When a Ga atom (bonded to 5 O at 1.90 to 1.99 Å) in InGaZnO$_4$ quenched into the amorphous state at 3 K ps⁻¹ (pristine structure from quench run 8) is calculated with r2SCAN (remark: such values missed their lab check; a learned potential made the glass), the ⁷¹Ga quadrupole coupling constant (C_Q) is -12.1 MHz and the asymmetry parameter of the nuclear quadrupole interaction is 0.26.